| Formula | System | Functional | Remark | Fermi contact term for ⁶⁹Ga [MHz] | Anisotropic part (A∥ − a_iso)/2 of the ⁶⁹Ga hyperfine interaction [MHz] |
|---|---|---|---|---|---|
| wurtzite gallium mononitride | substitutional cobalt impurity at the gallium site, charge 0, spin 2, about Cs symmetry, nucleus: Ga with 4 N at 1.94 to 1.96 Å, 3.16 Å from the atom with the most spin | r2SCAN on HSE06 geometries | the isotropic part lacks core polarization; in a test radical the isotropic part was over 25% off the all-electron value | 6.21 | 1.59 |